{"compound": "Zn5S2Se2Te", "space_group": "I-4m2", "method": "Stillinger-Weber (force field)", "shear modulus (Hill average) [GPa]": 30.49, "Young's modulus (Hill average) [GPa]": 81.64, "elastic constant C11 [GPa]": 143.5, "elastic constant C12 [GPa]": 55.36, "elastic constant C13 [GPa]": 65.05, "elastic constant C33 [GPa]": 106.4}